First-principles data

Compound & Symmetry & Theory & Mean Er Bader volume [Å³] & Mean P Bader volume [Å³] & Mean S Bader volume [Å³] \\
\hline
ErPS & Pnma & r²SCAN & 14.2 & 20.2 & 23.5 \\